Relaxed structures from a DFT study of a neutral S atom on C's site in H-covered 4H-SiC(11-20)

They can include metastable forms, forms that only their symmetry keeps from distorting, and reference structures, such as a clean host or a free molecule. Many lattices were held, and may come from another functional. Learned potentials proposed many of the starting structures, and made any amorphous part.

A slab (63 C, 32 H, 1 S and 64 Si atoms), relaxed in r2SCAN+rVV10 with the first 32 atoms held:
160
Lattice="10.6518 0 0 0 10.0684 0 0 0 25" pbc="T T F"
H 2.848 2.021 6
H 8.174 2.021 6
H 1.073 4.538 6
H 6.399 4.538 6
H 4.253 7.055 6
H 9.579 7.055 6
H 0.702 9.572 6
H 6.028 9.572 6
H 0.509 2.25 6.335
H 5.835 2.25 6.335
H 4.06 4.767 6.335
H 9.386 4.767 6.335
H 1.266 7.284 6.335
H 6.592 7.284 6.335
H 3.041 9.801 6.335
H 8.367 9.801 6.335
Si 0 0 7.217
Si 5.326 0 7.217
C 0 1.89 7.217
C 5.326 1.89 7.217
Si 3.551 2.517 7.217
Si 8.877 2.517 7.217
C 3.551 4.407 7.217
C 8.877 4.407 7.217
Si 1.775 5.034 7.217
Si 7.101 5.034 7.217
C 1.775 6.924 7.217
C 7.101 6.924 7.217
Si 3.551 7.551 7.217
Si 8.877 7.551 7.217
C 3.551 9.441 7.217
C 8.877 9.441 7.217
Si 2.651 0.006 8.742
Si 7.987 0.003 8.746
C 2.662 1.895 8.746
C 7.991 1.894 8.749
Si 0.891 2.519 8.745
Si 6.221 2.509 8.741
C 0.891 4.401 8.738
C 6.207 4.395 8.725
Si 4.437 5.043 8.741
Si 9.787 5.041 8.726
C 9.766 6.931 8.744
Si 0.883 7.559 8.742
Si 6.206 7.565 8.734
C 0.883 9.439 8.748
C 6.212 9.436 8.745
C 4.437 6.932 8.75
Si 7.215 5.105 10.096
Si 0.006 0.004 10.294
C 0.006 1.896 10.286
C 5.316 1.864 10.267
Si 3.54 2.509 10.292
Si 8.886 2.515 10.293
C 3.526 4.401 10.264
C 8.904 4.406 10.263
Si 1.749 5.038 10.285
C 1.765 6.93 10.282
C 7.109 6.944 10.272
Si 3.532 7.563 10.283
Si 8.896 7.558 10.295
C 3.538 9.44 10.284
C 8.882 9.437 10.283
Si 5.314 10.036 10.28
Si 2.661 0.003 11.839
C 2.665 1.897 11.831
C 8.008 1.86 11.827
Si 6.213 2.251 11.833
Si 0.881 2.527 11.841
C 0.892 4.412 11.827
Si 9.769 5.023 11.84
Si 4.19 5.108 11.838
C 4.414 6.946 11.832
C 9.76 6.927 11.836
Si 6.218 7.53 11.85
Si 0.885 7.55 11.84
C 0.889 9.44 11.831
C 6.212 9.425 11.83
Si 8.01 10.037 11.838
S 6.249 4.418 11.903
Si 0.019 0.011 13.385
C 0.017 1.893 13.38
C 5.319 1.865 13.388
Si 3.544 2.517 13.386
Si 8.897 2.513 13.379
C 3.517 4.407 13.395
C 8.951 4.362 13.356
Si 1.733 5.04 13.406
C 1.768 6.933 13.381
C 7.118 6.976 13.408
Si 3.538 7.56 13.401
Si 8.902 7.579 13.401
C 3.545 9.441 13.379
C 8.893 9.455 13.381
Si 5.32 10.039 13.399
Si 7.421 5.224 13.933
Si 2.665 0.016 14.93
Si 7.997 0.016 14.931
C 2.668 1.907 14.921
C 7.998 1.908 14.923
Si 0.888 2.54 14.93
Si 6.213 2.517 14.94
C 0.873 4.421 14.945
Si 4.436 5.032 14.942
C 4.443 6.933 14.922
C 9.782 6.955 14.934
Si 0.896 7.565 14.936
C 0.898 9.45 14.92
C 6.215 9.456 14.934
C 6.169 4.37 14.983
Si 9.695 5.063 14.965
Si 6.218 7.58 14.959
Si 0.002 0.014 16.459
Si 5.322 0.018 16.477
C 0.008 1.897 16.461
C 5.327 1.897 16.474
Si 3.565 2.541 16.46
Si 8.893 2.531 16.485
C 3.55 4.419 16.477
C 8.905 4.385 16.545
Si 1.782 5.045 16.473
Si 7.151 5.055 16.464
C 1.786 6.935 16.466
C 7.103 6.948 16.495
Si 3.551 7.563 16.467
Si 8.877 7.566 16.475
C 3.556 9.446 16.46
C 8.882 9.45 16.466
Si 2.662 0.026 17.986
Si 7.986 0.024 17.995
C 2.651 1.895 17.963
C 7.971 1.889 17.98
Si 0.9 2.537 17.986
Si 6.225 2.548 17.996
C 0.886 4.399 17.988
C 6.204 4.408 17.992
Si 9.791 5.048 18.043
Si 4.458 5.058 18
C 4.458 6.933 17.976
C 9.792 6.927 17.984
Si 0.89 7.567 17.989
Si 6.207 7.575 18.015
C 0.92 9.43 17.958
C 6.24 9.435 17.975
H 3.163 2.266 18.861
H 8.479 2.264 18.879
H 1.427 4.728 18.886
H 6.7 4.737 18.919
H 3.935 7.3 18.869
H 9.29 7.31 18.883
H 0.403 9.781 18.863
H 5.731 9.803 18.878
H 0.207 2.055 19.218
H 5.529 2.062 19.226
H 3.756 4.598 19.234
H 1.589 7.104 19.224
H 3.351 9.625 19.222
H 8.679 9.615 19.226
H 9.125 4.618 19.309
H 6.89 7.11 19.259

A slab (63 C, 32 H, 1 S and 64 Si atoms), relaxed in r2SCAN+rVV10 with the first 32 atoms held:
160
Lattice="10.6518 0 0 0 10.0684 0 0 0 25" pbc="T T F"
H 2.848 2.021 6
H 8.174 2.021 6
H 1.073 4.538 6
H 6.399 4.538 6
H 4.253 7.055 6
H 9.579 7.055 6
H 0.702 9.572 6
H 6.028 9.572 6
H 0.509 2.25 6.335
H 5.835 2.25 6.335
H 4.06 4.767 6.335
H 9.386 4.767 6.335
H 1.266 7.284 6.335
H 6.592 7.284 6.335
H 3.041 9.801 6.335
H 8.367 9.801 6.335
Si 0 0 7.217
Si 5.326 0 7.217
C 0 1.89 7.217
C 5.326 1.89 7.217
Si 3.551 2.517 7.217
Si 8.877 2.517 7.217
C 3.551 4.407 7.217
C 8.877 4.407 7.217
Si 1.775 5.034 7.217
Si 7.101 5.034 7.217
C 1.775 6.924 7.217
C 7.101 6.924 7.217
Si 3.551 7.551 7.217
Si 8.877 7.551 7.217
C 3.551 9.441 7.217
C 8.877 9.441 7.217
Si 2.641 0.015 8.722
Si 7.996 0.009 8.742
C 2.659 1.895 8.738
C 7.993 1.898 8.747
Si 0.888 2.524 8.743
Si 6.224 2.515 8.741
C 0.893 4.403 8.748
C 6.219 4.394 8.747
Si 4.454 5.024 8.739
Si 9.769 5.049 8.746
C 4.442 6.923 8.732
C 9.758 6.934 8.747
Si 0.85 7.556 8.724
Si 6.225 7.556 8.745
C 0.889 9.437 8.741
C 6.213 9.436 8.752
Si 3.431 7.629 10.098
C 7.119 6.89 10.23
C 8.91 9.468 10.246
Si 0.007 0.01 10.277
Si 5.327 0.002 10.289
C 0.019 1.899 10.287
C 5.332 1.889 10.279
Si 3.554 2.481 10.277
Si 8.887 2.507 10.296
C 3.548 4.375 10.272
C 8.888 4.397 10.287
Si 1.77 5.025 10.287
Si 7.114 5.022 10.281
C 1.747 6.924 10.27
Si 8.875 7.587 10.341
C 3.534 9.459 10.27
C 2.675 1.883 11.833
C 8.02 1.865 11.829
Si 0.898 2.512 11.831
Si 6.251 2.463 11.831
C 0.902 4.397 11.83
C 6.238 4.362 11.83
Si 4.446 4.79 11.833
Si 9.773 5.028 11.83
C 9.81 6.902 11.831
S 4.509 6.954 11.842
Si 0.886 7.553 11.834
Si 6.855 7.784 11.835
C 0.888 9.439 11.833
C 6.181 9.509 11.833
Si 8.029 9.98 11.833
Si 2.656 10.063 11.836
Si 8.872 7.589 13.321
Si 0.011 0.011 13.392
Si 5.329 0.001 13.379
C 0.018 1.901 13.374
C 5.33 1.89 13.382
Si 3.55 2.481 13.393
Si 8.883 2.506 13.365
C 3.544 4.377 13.392
C 8.883 4.397 13.371
Si 1.765 5.026 13.377
Si 7.107 5.022 13.383
C 1.747 6.926 13.399
C 7.114 6.89 13.441
C 3.537 9.46 13.402
C 8.913 9.469 13.419
Si 3.429 7.631 13.591
Si 8.002 0.01 14.923
C 2.659 1.897 14.934
C 7.99 1.901 14.915
Si 0.883 2.524 14.919
Si 6.216 2.514 14.921
C 0.887 4.41 14.917
C 6.212 4.399 14.92
Si 4.443 5.027 14.931
Si 9.759 5.051 14.911
C 9.755 6.937 14.917
Si 0.853 7.557 14.945
Si 6.22 7.553 14.927
C 0.89 9.442 14.932
C 6.216 9.439 14.918
Si 2.649 0.014 14.955
C 4.431 6.928 14.964
Si 8.877 2.53 16.448
Si 8.866 7.561 16.448
Si 5.324 0.002 16.46
Si 10.637 0.008 16.458
C 5.321 1.891 16.459
C 10.644 1.897 16.455
Si 3.554 2.526 16.465
C 3.547 4.407 16.464
C 8.873 4.41 16.451
Si 1.774 5.042 16.458
Si 7.105 5.041 16.454
C 1.772 6.93 16.476
C 7.096 6.928 16.468
Si 3.536 7.563 16.507
C 3.552 9.444 16.482
C 8.871 9.442 16.47
Si 2.652 0.024 18.003
Si 7.984 0.018 17.99
C 2.638 1.896 17.971
C 7.97 1.892 17.959
Si 0.884 2.529 17.978
Si 6.218 2.525 17.979
C 0.853 4.39 17.955
C 6.186 4.387 17.955
Si 4.443 5.048 17.993
Si 9.761 5.055 17.977
C 4.458 6.921 18
C 9.771 6.926 17.964
Si 0.868 7.566 17.994
Si 6.213 7.562 17.993
C 0.907 9.43 17.966
C 6.241 9.424 17.965
H 3.141 2.271 18.872
H 8.478 2.267 18.857
H 1.367 4.74 18.863
H 6.704 4.734 18.862
H 3.962 7.281 18.911
H 9.254 7.292 18.862
H 0.389 9.777 18.873
H 5.721 9.772 18.869
H 0.193 2.057 19.215
H 5.529 2.056 19.217
H 3.754 4.568 19.225
H 9.073 4.584 19.214
H 1.553 7.099 19.237
H 6.907 7.093 19.23
H 3.331 9.631 19.248
H 8.67 9.634 19.235

A slab (63 C, 32 H, 1 S and 64 Si atoms), relaxed in r2SCAN+rVV10 with the first 32 atoms held:
160
Lattice="10.6518 0 0 0 10.0684 0 0 0 25" pbc="T T F"
H 2.848 2.021 6
H 8.174 2.021 6
H 1.073 4.538 6
H 6.399 4.538 6
H 4.253 7.055 6
H 9.579 7.055 6
H 0.702 9.572 6
H 6.028 9.572 6
H 0.509 2.25 6.335
H 5.835 2.25 6.335
H 4.06 4.767 6.335
H 9.386 4.767 6.335
H 1.266 7.284 6.335
H 6.592 7.284 6.335
H 3.041 9.801 6.335
H 8.367 9.801 6.335
Si 0 0 7.217
Si 5.326 0 7.217
C 0 1.89 7.217
C 5.326 1.89 7.217
Si 3.551 2.517 7.217
Si 8.877 2.517 7.217
C 3.551 4.407 7.217
C 8.877 4.407 7.217
Si 1.775 5.034 7.217
Si 7.101 5.034 7.217
C 1.775 6.924 7.217
C 7.101 6.924 7.217
Si 3.551 7.551 7.217
Si 8.877 7.551 7.217
C 3.551 9.441 7.217
C 8.877 9.441 7.217
Si 2.642 0.017 8.725
Si 7.99 0.006 8.748
C 2.658 1.896 8.738
C 7.992 1.897 8.749
Si 0.887 2.521 8.746
Si 6.22 2.515 8.747
C 0.893 4.402 8.748
Si 4.449 5.025 8.744
Si 9.772 5.036 8.746
C 4.447 6.923 8.725
C 9.766 6.927 8.737
Si 0.868 7.56 8.728
Si 6.221 7.562 8.742
C 0.881 9.439 8.744
C 6.214 9.438 8.748
C 6.219 4.403 8.751
Si 3.438 7.631 10.1
Si 0.008 0.003 10.294
C 0.007 1.894 10.284
C 5.33 1.887 10.287
Si 3.543 2.484 10.287
Si 8.887 2.519 10.292
C 3.546 4.379 10.274
C 8.885 4.407 10.287
Si 1.766 5.026 10.296
Si 7.113 5.026 10.29
C 1.75 6.927 10.27
C 7.132 6.925 10.266
Si 8.909 7.559 10.287
C 8.887 9.444 10.281
C 3.538 9.462 10.264
Si 5.33 10.067 10.29
Si 2.665 0.006 11.843
Si 8.024 0.012 11.838
C 2.66 1.895 11.829
C 8.009 1.897 11.83
Si 0.885 2.515 11.838
Si 6.232 2.484 11.842
C 0.887 4.4 11.829
C 6.236 4.379 11.831
Si 4.436 4.796 11.845
Si 9.767 5.038 11.841
C 9.767 6.932 11.83
Si 0.887 7.556 11.849
Si 6.457 7.632 11.838
C 0.889 9.442 11.837
C 6.239 9.462 11.827
S 4.403 6.962 11.904
Si 5.327 0.005 13.385
Si 10.647 0.013 13.4
C 0.004 1.904 13.375
C 5.334 1.894 13.377
Si 3.533 2.469 13.414
Si 8.886 2.523 13.388
C 3.539 4.369 13.395
C 8.881 4.411 13.378
Si 1.761 5.029 13.386
Si 7.109 5.03 13.394
C 1.709 6.898 13.369
C 7.129 6.929 13.394
Si 8.918 7.559 13.408
C 8.877 9.444 13.379
C 3.563 9.514 13.356
Si 3.222 7.795 13.951
Si 7.987 0.005 14.93
C 2.65 1.872 14.945
C 7.991 1.899 14.917
Si 0.89 2.514 14.937
Si 6.216 2.519 14.927
C 0.886 4.405 14.926
C 6.214 4.405 14.918
Si 4.437 5.033 14.941
Si 9.769 5.055 14.934
C 9.77 6.942 14.946
Si 6.205 7.559 14.941
C 6.203 9.444 14.923
C 0.826 9.477 14.937
C 4.468 6.904 14.986
Si 0.933 7.597 14.968
Si 2.637 9.99 14.971
Si 5.308 0.014 16.483
Si 10.62 0.02 16.473
C 5.318 1.902 16.457
C 10.637 1.906 16.472
Si 3.539 2.521 16.469
Si 8.875 2.534 16.463
C 3.54 4.405 16.468
C 8.869 4.414 16.461
Si 1.768 5.041 16.481
Si 7.101 5.049 16.463
C 1.749 6.913 16.528
C 7.095 6.935 16.469
Si 3.504 7.59 16.485
Si 8.862 7.566 16.473
C 8.856 9.446 16.475
C 3.557 9.468 16.538
Si 2.646 0.035 18.036
Si 7.971 0.023 17.999
C 2.631 1.905 17.988
C 7.959 1.897 17.965
Si 0.877 2.531 18
Si 6.209 2.537 17.981
C 0.843 4.387 17.975
C 6.177 4.398 17.958
Si 4.431 5.065 17.996
Si 9.755 5.057 17.995
C 4.436 6.933 18.004
C 9.757 6.93 17.989
Si 0.856 7.57 18.027
Si 6.189 7.565 17.995
C 0.895 9.437 17.977
C 6.234 9.429 17.975
H 3.134 2.292 18.884
H 8.468 2.272 18.863
H 1.359 4.744 18.879
H 6.695 4.745 18.864
H 3.95 7.287 18.923
H 9.23 7.289 18.882
H 0.374 9.786 18.881
H 5.71 9.772 18.88
H 0.184 2.049 19.232
H 5.515 2.064 19.215
H 3.748 4.571 19.226
H 9.059 4.581 19.225
H 6.898 7.095 19.222
H 8.671 9.64 19.235
H 1.53 7.122 19.283
H 3.293 9.644 19.299

A slab (63 C, 31 H, 1 S and 64 Si atoms, net moment 1 μB), relaxed in r2SCAN+rVV10 with the first 32 atoms held:
159
Lattice="10.6518 0 0 0 10.0684 0 0 0 25" pbc="T T F"
H 2.848 2.021 6
H 8.174 2.021 6
H 1.073 4.538 6
H 6.399 4.538 6
H 4.253 7.055 6
H 9.579 7.055 6
H 0.702 9.572 6
H 6.028 9.572 6
H 0.509 2.25 6.335
H 5.835 2.25 6.335
H 4.06 4.767 6.335
H 9.386 4.767 6.335
H 1.266 7.284 6.335
H 6.592 7.284 6.335
H 3.041 9.801 6.335
H 8.367 9.801 6.335
Si 0 0 7.217
Si 5.326 0 7.217
C 0 1.89 7.217
C 5.326 1.89 7.217
Si 3.551 2.517 7.217
Si 8.877 2.517 7.217
C 3.551 4.407 7.217
C 8.877 4.407 7.217
Si 1.775 5.034 7.217
Si 7.101 5.034 7.217
C 1.775 6.924 7.217
C 7.101 6.924 7.217
Si 3.551 7.551 7.217
Si 8.877 7.551 7.217
C 3.551 9.441 7.217
C 8.877 9.441 7.217
Si 2.654 0.005 8.739
Si 7.979 0.005 8.739
C 2.662 1.895 8.744
C 7.987 1.895 8.743
Si 0.892 2.522 8.74
Si 6.217 2.522 8.739
C 0.892 4.403 8.744
C 6.217 4.402 8.739
Si 4.448 5.038 8.74
Si 9.774 5.038 8.738
C 4.439 6.929 8.742
C 9.766 6.929 8.741
Si 0.883 7.556 8.739
Si 6.209 7.556 8.737
C 0.884 9.437 8.744
C 6.209 9.437 8.744
Si 5.321 0.003 10.277
Si 10.648 0.002 10.278
C 0 1.895 10.276
C 5.325 1.895 10.276
Si 3.552 2.52 10.28
Si 8.878 2.52 10.279
C 3.554 4.406 10.277
C 8.88 4.407 10.272
Si 1.78 5.036 10.278
Si 7.105 5.036 10.27
C 1.775 6.929 10.274
C 7.101 6.929 10.27
Si 3.548 7.553 10.277
Si 8.875 7.553 10.275
C 3.547 9.441 10.275
C 8.873 9.44 10.274
Si 2.661 0.002 11.814
Si 7.987 0.002 11.812
C 2.663 1.896 11.818
C 7.987 1.894 11.815
Si 0.886 2.518 11.815
Si 6.213 2.519 11.815
C 0.89 4.405 11.812
C 6.215 4.405 11.797
Si 4.441 5.035 11.816
Si 9.766 5.033 11.811
C 4.439 6.929 11.813
C 9.765 6.928 11.81
Si 0.888 7.551 11.812
Si 6.213 7.554 11.806
C 0.886 9.439 11.813
C 6.211 9.441 11.811
Si 5.323 0.003 13.347
C 8.878 4.402 13.347
Si 1.778 5.034 13.348
Si 7.101 5.035 13.331
C 7.1 6.929 13.341
Si 3.551 7.551 13.35
Si 8.877 7.55 13.347
Si 0 0 13.351
C 5.324 1.894 13.359
C 10.651 1.893 13.356
Si 3.55 2.521 13.358
Si 8.874 2.517 13.353
C 3.552 4.408 13.361
C 1.777 6.928 13.35
C 3.549 9.44 13.354
C 8.876 9.439 13.351
C 6.202 4.398 14.84
Si 2.663 0.005 14.891
Si 7.986 0.002 14.887
C 2.665 1.899 14.901
C 7.982 1.894 14.894
Si 0.884 2.516 14.894
Si 6.21 2.521 14.899
C 0.894 4.402 14.884
Si 4.443 5.038 14.902
Si 9.764 5.033 14.885
C 4.438 6.93 14.891
C 9.77 6.925 14.881
Si 0.89 7.551 14.885
Si 6.214 7.555 14.874
C 0.89 9.439 14.887
C 6.21 9.443 14.884
Si 7.129 5.048 16.326
Si 10.647 0.001 16.42
C 10.635 1.887 16.43
Si 3.551 2.526 16.443
Si 8.861 2.517 16.434
C 8.877 4.393 16.421
Si 1.767 5.035 16.426
C 1.778 6.924 16.427
C 7.116 6.923 16.394
Si 3.545 7.562 16.42
Si 8.88 7.554 16.408
C 3.549 9.442 16.434
C 8.881 9.434 16.42
Si 5.321 10.058 16.426
C 5.323 1.905 16.456
C 3.565 4.407 16.462
C 2.632 1.891 17.944
C 0.828 4.383 17.916
C 4.459 6.934 17.933
C 9.774 6.918 17.923
Si 6.23 7.515 17.923
Si 0.876 7.554 17.947
C 0.91 9.418 17.925
C 6.253 9.374 17.907
Si 7.993 10.049 17.949
Si 2.652 0.016 17.958
C 7.96 1.866 17.953
Si 0.874 2.525 17.95
Si 9.741 5.046 17.951
Si 6.163 2.317 18.077
Si 4.218 5.101 18.082
H 1.319 4.733 18.832
H 9.262 7.291 18.82
H 4.001 7.381 18.828
H 5.739 9.676 18.828
H 0.393 9.765 18.832
H 8.476 2.222 18.855
H 3.133 2.258 18.852
S 6.007 4.277 18.953
H 5.498 1.554 19.161
H 0.189 2.053 19.191
H 9.055 4.589 19.19
H 3.234 4.844 19.159
H 1.564 7.083 19.185
H 6.919 7.056 19.16
H 3.342 9.621 19.196
H 8.677 9.589 19.191
